DFT results

Task: estimate the r2SCAN meta-GGA result for Cd substituting for In (site 2 of 2) in KScIn2Br6 (R3) (1 in 6).
Answer: ΔE_sub 1.0 eV

Task: estimate the DFT-LDA result for MnN (I4/m) (remark: doubtful: it includes the strain energy of another functional's geometry).
Answer: E_f -0.7 eV atom⁻¹